amorphous SiO₂ with 4.1 OH/nm², reaction [C2HN3]H* + RuO4 → [C2HN3]ORuO2(OH)* at a full inhibitor layer of 1,2,4-triazole (bound by triazole + OH* → C2H2N3* + H2O; 3.4 per nm²), less one molecule per cell,, 1.45 nm² supercell by optB88-vdW//r2SCAN+rVV10 (remark: not checked against measurements; from a constrained structure, not a true saddle; one patch of a glass that a learned potential made; the slab has a lower form) -> apparent barrier (transition state vs. separated reactants) 0.52 eV, activation barrier relative to the adsorbed state 1.10 eV
a proton bound to O at the 180° domain wall on (100) in polar orthorhombic (Pca21) HfO2, with the tetragonal pattern reversed and the polar layers in register, charge +1, defect at (0.25, 0.75, 0.25) of the non-polar parent's cell, 3-fold O site, one defect per 51 Å² of wall, wall moving with oxygen crossing the cation plane by LDA on r2SCAN+rVV10 geometries (remark: not checked against measurements; uncorrected for its images' field, which can attract the wall) -> ΔE‡ of the domain-wall step through the defect, easier direction 0.013 eV, Ea for the wall step through the defect, harder direction 0.219 eV, overall migration barrier of the domain wall past the defect in the easier direction 0.474 eV, overall DW propagation barrier across the defect site (harder direction) 0.489 eV
a-Ga-Zn-O (cation ratio Ga:Zn = 1:2), Ga atom (with a share of the trapped electrons; neighbours O at 1.91, 1.98, 2.05 and 2.27 Å; nearest metal Ga at 2.56 Å; 1.57 Å from the defect) at an O vacancy (charge 0; the missing O was bonded to 2 Ga and 1 Zn; nearest metals Ga at 1.6 Å, Ga at 1.6 Å, Zn at 2.9 Å, Zn at 3.4 Å and Zn at 3.4 Å) by LAK on r2SCAN geometries (remark: such values missed their lab check; a learned potential made the glass; includes a lasting rearrangement of the glass) -> ⁷¹Ga quadrupolar coupling constant C_Q -22.7 MHz, EFG tensor asymmetry 0.72
B2 rhodium aluminide in Pm3̄m, after r2SCAN structural relaxation by PBEsol + Boltzmann transport with a constant mean free path (remark: not checked against measurements) -> transverse orbital magnetoresistance ratio averaged over three axes for field times mean free path of 100 T nm 0.75 %, transverse orbital magnetoresistance ratio averaged over three axes for field times mean free path of 1000 T nm 28 %, longitudinal orbital MR ratio [ρ(B) − ρ(0)]/ρ(0) at Bℓ = 100 T nm, three-axis mean 0.087 %, longitudinal orbital MR ratio [ρ(B) − ρ(0)]/ρ(0) at Bℓ = 1000 T nm, three-axis mean 1.7 %
gaseous CoF, name: cobalt monofluoride by PBE0-D3(BJ)//ωB97X-D3(BJ) (remark: a ground state's spin is unsure) -> change in electronic energy from triplet to quintet 0.06 eV
clean C54-TiSi₂(001) slab, reacted GeH4 (split into GeH3 (on Si and Ti) and H (on Si and Ti)), areal coverage of 0.64 per square nanometer by r2SCAN on r2SCAN+rVV10 geometries (remark: the thin slab distorts; the surface is metastable, as it has a lower form; other products may be lower) -> work function after adsorption 3.86 eV
wurtzite AlN in P63mc, Zr on Al's site, net spin 1 μB at charge 0 and 2 μB at charge -1 by DD-r2SCAN (remark: such barriers missed their lab check, and real ones can be far lower) -> classical electron-capture energy barrier from the crossing of the configuration-coordinate curves, initial charge 0 0.01 eV, Marcus electron-capture barrier, q = 0 0.00 eV
amorphous In-Ga-Zn oxide (In:Ga:Zn = 4:2:3), O atom (bonded to 2 In and 2 Zn at 1.98 to 2.25 Å), defect-free, quenched sample 3 by r2SCAN with semicore states (remark: such values missed their lab check; a learned potential made the glass; the sign means little, as η is near 1) -> ¹⁷O quadrupole coupling C_Q (eQV_zz/h) -2.08 MHz
one tantalum atom on an unsupported, defect-free monolayer of 1T-TiS₂ by RPBE on r2SCAN+rVV10 geometries (remark: the same calculation in r2SCAN+rVV10 missed its lab check) -> transition-state energy for penetration relative to the free atom -5.21 eV
InGaZnO₄ (amorphous, low density, 5.24 g/cm³), In atom (bonded to 4 O; 3.17 Å from the defect) at an O vacancy holding one H (charge -1; as H on metal; the missing O was bonded to 1 In, 2 Ga and 1 Zn; nearest metals Zn at 1.6 Å, In at 2.0 Å, Ga at 2.3 Å, In at 3.2 Å and Ga at 3.4 Å) by LAK on r2SCAN geometries (remark: such values missed their lab check, which had only other elements; a learned potential made the glass; it may ionize in a larger cell; metals trap two of the electrons, and in HSE06 such forms are almost never as stable as charge +1) -> C_Q(¹¹⁵In) 238 MHz
ZrTe3 in P21/m, r2SCAN structure, axes b < a < c by DFT-HSE06 (remark: without dispersion, so weakly bound layers or chains may lie too far apart) -> ρλ product (constant mean free path, from the direction-averaged conductivity) 58.2 ×10⁻¹⁶ Ω m²
CH₂CHCH₂(a) → CH₂CHCH(a) + H(a) on the Ir(211) facet by rev-vdW-DF2 -> C–H distance in the transition state, breaking bond 1.49 Å, rigid-slab imaginary frequency at the first-order saddle point, given as a positive number 734 1/cm, net QTAIM charge on the adsorbate in the transition state -0.21 e, ZPE(TS) − ZPE(reactant state) -0.14 eV
an α-In2Se3-type monolayer of Ga2Se3, relaxed from a polar start, fourfold metal below and sixfold above by DFT (LDA) (remark: not checked against measurements) -> lattice constant a 3.736 Å, thickness measured from the bottom atomic plane to the top atomic plane 6.26 Å, height of the middle anion above the metals' mean 0.375 Å, vertical electric polarisation P_2D (upwards taken as positive) -10.70 pC/m, vacuum-to-vacuum electrostatic potential step (top minus bottom) -1.208 V
LiBi in P4/mmm, (110) top surface, current in that plane and perpendicular to [001], single crystal with fully diffuse surfaces by r2SCAN + a Boltzmann size-effect model (remark: not checked against measurements; its bulk resistivity comes from a calculation that missed its lab check) -> ρ(295 K) of a square wire, w = h = 5 nm 29.2 micro-ohm cm, ρ(295 K) of a square wire, w = h = 10 nm 18.8 micro-ohm cm, ρ(295 K) of a square wire, w = h = 20 nm 13.8 micro-ohm cm
m-hafnium oxide, gold substitutional on hafnium, spin-polarized, total moment 0 μB at charge state -3 and 1 μB at charge state -4 by DD-r2SCAN (remark: it has rearranged away from the named sites; one charge is never the lowest (negative U); such values missed their lab check) -> vertical photoionization energy for electron emission from charge state -4 2.68 eV
splitting of a free CoF₂(NH₂) molecule into neutral CoF(NH₂) and F fragments by CCSD(T)//ωB97X-D3(BJ) (remark: not checked against measurements) -> D_0 3.55 eV
bare wurtzite ZnO(10-10), ordered monolayer of the thiol C10H5F17S (R-SH → RS* + H*, R = 1H,1H,2H,2H-perfluorodecyl, H* on a surface anion) by BEEF-vdW on rev-vdW-DF2 geometries (remark: not checked against measurements; a small difference, which magnifies errors) -> reaction energy per additional molecule as coverage goes from 1.99 to 2.39 nm⁻² (negative if favourable) -2.5 eV, reaction energy per additional molecule as coverage goes from 2.39 to 2.98 nm⁻² (negative if favourable) -2.7 eV
the reaction AlBrI* → AlI* + Br* on Al-terminated Al3Ti(110) by harmonic transition-state theory on rev-vdW-DF2 (remark: this method missed its lab check on barriers) -> log10 k_fwd (s⁻¹) at 200 °C 8.8, log10 k_fwd (s⁻¹) at 300 °C 9.5, log10 k_fwd (s⁻¹) at 400 °C 9.9, log10(k_rev/s⁻¹) at 300 °C, per site at unit coverages 12.4
pre-reaction complex of the gas-phase protolysis TiBr₄ + CH₃OH → Ti(CH₃O)Br₃ + HBr, spin multiplicity 1 by PBE0-D3(BJ)//ωB97X-D3(BJ) (remark: not checked against measurements) -> relative enthalpy at 298 K (vs. separated reactants) -42.8 kJ/mol
gaseous Ni(PF3)3, name: tris(trifluorophosphine)nickel by ωB97X-D3(BJ) -> Ni Hirshfeld charge -0.19 e, Hirshfeld charge on each trifluorophosphine ligand 0.07 e
model 3 of SiO₂ on polar 4H-SiC surfaces, added F atom (bonded to 1 C at 1.43 Å; 0.7 Å into the amorphous SiO2 from the interface at the C face (000-1) of 4H-SiC) at a C dangling bond (backed by three Si) with added F (charge 0; at the interface at the C face (000-1) of 4H-SiC) in a stack by r2SCAN ΔSCF on HSE06 geometries (remark: atoms' shifts narrowly missed their lab check; one small model of the interface) -> F 1s CEBE (zero at EV of 4H-SiC, scale calibrated to one measured line) 684.53 eV
amorphous Si₃N₄ with surface densities of 4.3 NH₂ and 4.3 NH per nm², reaction C2H3O2* + H* → AcOH at a full inhibitor layer of acetic acid (bound by AcOH + NH2* → C2H3O2* + NH3; 4.3 per nm²), 1.16 nm² supercell by rev-vdW-DF2//r2SCAN+rVV10 (remark: r2SCAN+rVV10 missed its lab check on layers' densities and losses; its edge-sharing tetrahedra may be unusually reactive; one patch of a glass that a learned potential made; the slab has a lower form) -> reaction energy ΔE, products in the adsorbed state 1.85 eV, reaction energy including product desorption 3.84 eV, by-product desorption energy 1.99 eV
elementary step *HfNCl → *HfN + *Cl over Hf/N-terminated HfN(100) by r2SCAN+rVV10//rev-vdW-DF2 (remark: the same calculation in rev-vdW-DF2 missed its lab check; the program warned about an electronic state) -> activation barrier relative to the adsorbed reactant 0.73 eV
Si (silicon) in Fd3̄m, ordered O-for-Si substitution (1 per 16 Si sites), neutral orthorhombic Imm2 Si₁₅O under [112̄] shear loading on (111), otherwise stress-free by DFT-PBEsol (remark: the cell distorts with no load, and only one orientation of that was followed) -> shear force per unit deformed area at 1.4% shear strain 0.56 GPa, shear force per unit deformed area at 3.5% shear strain 1.34 GPa, shear force per unit deformed area at 7% shear strain 2.54 GPa, shear force per unit deformed area at 10.5% shear strain 3.58 GPa, shear force per unit deformed area at 14% shear strain 4.39 GPa, shear force per unit deformed area at 17.5% shear strain 4.98 GPa
amorphous HfO₂ film on amorphous InGaZn₄O₇, O atom (bonded to 3 Hf at 2.05 to 2.43 Å; 4.3 Å into the amorphous HfO2 from the interface) in a stack by DFT-HSE06 (remark: one small model of the interface) -> ground-state O partial charge from intrinsic atomic orbitals -0.80 e
reaction of HF with GeH₂(OH)–TeGeH₃ (model compound for GeTe) that cleaves the Ge–Te linkage in aqueous solution, 3 extra explicit H2O, [etchant] = 1 M, associative pathway by ωB97M-V/SMD//B3LYP-D4 (remark: this method missed its lab check) -> electronic energy of the reactant complex relative to the isolated reactants -35.5 kJ/mol, ΔE_elec of TS1 (Ge–F formation, 2 H transfers) vs. separated reactants 6.6 kJ/mol, E_elec rel. to isolated reactants (INT, adduct) -4.2 kJ/mol, TS2 electronic energy (Ge-Te bond breaks, vs. free reactants) 0.5 kJ/mol, electronic energy of the post-reactive complex measured from the reactants at infinite separation -10.1 kJ/mol
gas-phase dissociative electron attachment e⁻ + HfF2(NMe2) → HfF(NMe2)⁻ + F by ωB97M-V//ωB97X-D3(BJ) (remark: not checked against measurements) -> 0 K thermochemical limit for the reaction 6.37 eV
bare (111) face of copper, reaction HfCl4 → HfCl3* + Cl* at a full inhibitor layer of acetic acid (bound by AcOH → C2H3O2* + ½ H2; 6.7 per nm²), 1.48 nm² supercell, gas pressure 10 Pa by transition-state theory on optB88-vdW//r2SCAN+rVV10 (remark: not checked against measurements; from a constrained structure, not a true saddle; the inhibitors move aside, over an unknown barrier; the top may be a constrained point on the way into the layer; with estimated vibrations) -> common logarithm of the net per-site reaction rate in s⁻¹ at 150 °C, competition from other reactions ignored 4.2, common logarithm of the net per-site reaction rate in s⁻¹ at 250 °C, competition from other reactions ignored 4.1, common logarithm of the net per-site reaction rate in s⁻¹ at 350 °C, competition from other reactions ignored 2.3
polar orthorhombic (Pca21) ZrO₂ with Sc on 6.25% of the cation sites and Mo on 3.12% of the cation sites, zero stress, single Zr₂₉Sc₂MoO₆₄ SQS, single domain, axis 1 ∥ long axis, axis 3 ∥ P (fluorite reference) by DFT-PBEsol (remark: not checked against measurements) -> piezoelectric tensor element e33 -1.78 C/m², piezoelectric tensor element e31 -2.15 C/m², piezoelectric tensor element e32 -2.05 C/m², piezoelectric tensor element e15 -0.33 C/m², piezoelectric tensor element e24 0.79 C/m²
gas-phase DEA channel C₂HF₅ + e⁻ → CF₃ + CHF₂⁻, parent molecule: pentafluoroethane by PBE0-D3(BJ)//ωB97X-D3(BJ) (remark: not checked against measurements) -> 0 K thermochemical limit for the reaction 3.38 eV
P on As's site in free-standing monolayer arsenene (buckled honeycomb) by r2SCAN+rVV10 -> lowest-energy charge state for a mid-gap Fermi level 0.00 e
Ti-site-substituted SrTiO₃ in the perovskite structure (1 Zr per 4 f.u.), (001) layer biaxially strained by -3%, P4 space group, pseudocubic a axis no longer than b by DFT (LDA) (remark: not checked against measurements; for one orientation of the dopants; omits the quantum motion that keeps real SrTiO3 non-polar; includes local shifts around the defects) -> average Ti polar off-centering along a 0.000 Å, average Ti polar off-centering along b 0.000 Å, c component of the average Ti polar displacement 0.111 Å